DFT-LDA gives a bilayer of GaSe-type GaInS2 (S-In-Ga-S from the bottom) on SnS2 sliding from AbC AbbA to AbC BccB stacking (sites lettered from the bottom, anions in capitals, strained to a common lattice) (remark: not checked against measurements) a peak interlayer shear stress (out of AbC BccB stacking) of 352 MPa.